Simulation summary

DFT (r2SCAN) predicts that RhVAs in Pnma, no. 62 (calculated at 300 K) has a κL,a of 7.4 W/m·K, a κ_lat (b axis) of 8.4 W/m·K and a κph ∥ c of 8.0 W/m·K.

DFT (r2SCAN) gives Lu₂O₃ in R3̄c, no. 167 (calculated at 600 K) a phonon thermal conductivity of 7.0 W/m·K, a lattice contribution to thermal conductivity in the isotopically pure limit of 7.0 W/m·K, a lattice thermal conductivity at a grain size of 100 nm of 4.2 W/m·K, a phonon thermal diffusivity of 2.4 mm²/s, a constant-volume volumetric heat capacity ρc_v of 2.88 MJ/(m³ K) and a heat-capacity-weighted anharmonic linewidth-to-frequency ratio in percent of 3.9.

r2SCAN+U predicts that NbCoO₄ in C2/m, no. 12 (calculated at 600 K) has a κL,a of 11 W/m·K, a κ_lat (b axis) of 15 W/m·K and a κph ∥ c of 11 W/m·K.

DFT (r2SCAN) predicts that RuGaSbO₆ in P4₂nm, no. 102 (calculated at 600 K) has a phonon thermal conductivity of 13 W/m·K, a lattice contribution to thermal conductivity in the isotopically pure limit of 13 W/m·K, a lattice thermal conductivity at a grain size of 100 nm of 8.7 W/m·K, a phonon thermal diffusivity of 3.7 mm²/s, a constant-volume volumetric heat capacity ρc_v of 3.51 MJ/(m³ K) and a heat-capacity-weighted anharmonic linewidth-to-frequency ratio in percent of 1.9.

r2SCAN+rVV10 predicts that BaZnTiSe4 in P4/nbm (at 600 K) has a phonon thermal conductivity of 0.94 W/m·K, a lattice contribution to thermal conductivity in the isotopically pure limit of 0.95 W/m·K, a lattice thermal conductivity at a grain size of 100 nm of 0.80 W/m·K, a phonon thermal diffusivity of 0.67 mm²/s, a constant-volume volumetric heat capacity ρc_v of 1.40 MJ/(m³ K) and a heat-capacity-weighted anharmonic linewidth-to-frequency ratio in percent of 4.9.

r2SCAN+U+rVV10 predicts that K3VBr6 in R-3c (at 300 K) has a phonon thermal conductivity of 0.54 W/m·K, a lattice contribution to thermal conductivity in the isotopically pure limit of 0.54 W/m·K, a lattice thermal conductivity at a grain size of 100 nm of 0.46 W/m·K, a phonon thermal diffusivity of 0.43 mm²/s, a constant-volume volumetric heat capacity ρc_v of 1.26 MJ/(m³ K) and a heat-capacity-weighted anharmonic linewidth-to-frequency ratio in percent of 7.3.

DFT (r2SCAN) predicts that AlBiO₃ in Pcca, no. 54 (calculated at 600 K) has a phonon thermal conductivity of 2.4 W/m·K, a lattice contribution to thermal conductivity in the isotopically pure limit of 2.4 W/m·K, a lattice thermal conductivity at a grain size of 100 nm of 2.1 W/m·K, a phonon thermal diffusivity of 0.84 mm²/s, a constant-volume volumetric heat capacity ρc_v of 2.85 MJ/(m³ K) and a heat-capacity-weighted anharmonic linewidth-to-frequency ratio in percent of 4.6.

DFT (r2SCAN) gives Ga₂ZnSe₄ in P4̄2m, no. 111 (calculated at 600 K) a phonon thermal conductivity of 4.7 W/m·K, a lattice contribution to thermal conductivity in the isotopically pure limit of 4.8 W/m·K, a lattice thermal conductivity at a grain size of 100 nm of 3.1 W/m·K, a phonon thermal diffusivity of 2.8 mm²/s, a constant-volume volumetric heat capacity ρc_v of 1.70 MJ/(m³ K) and a heat-capacity-weighted anharmonic linewidth-to-frequency ratio in percent of 1.6.

DFT (r2SCAN) predicts that PdCa₆O₈ in Fm3̄m, no. 225 (calculated at 300 K) has a phonon thermal conductivity of 12 W/m·K, a lattice contribution to thermal conductivity in the isotopically pure limit of 13 W/m·K, a lattice thermal conductivity at a grain size of 100 nm of 7.1 W/m·K, a phonon thermal diffusivity of 5.1 mm²/s, a constant-volume volumetric heat capacity ρc_v of 2.41 MJ/(m³ K) and a heat-capacity-weighted anharmonic linewidth-to-frequency ratio in percent of 1.3.

DFT (r2SCAN) predicts that MnPd3O8 in R-3m (at 600 K) has a κL,a of 28 W/m·K, a κ_lat (b axis) of 28 W/m·K and a κph ∥ c of 27 W/m·K.

DFT (r2SCAN) predicts that ZnRbBP₂O₈ in P1̄, no. 2 (calculated at 600 K) has a κL,a of 1.4 W/m·K, a κ_lat (b axis) of 0.87 W/m·K and a κph ∥ c of 1.0 W/m·K.

DFT (r2SCAN) gives Mo₂PrTlO₈ in P4/nnc, no. 126 (calculated at 300 K) a κL,a of 1.1 W/m·K, a κ_lat (b axis) of 1.1 W/m·K and a κph ∥ c of 1.3 W/m·K.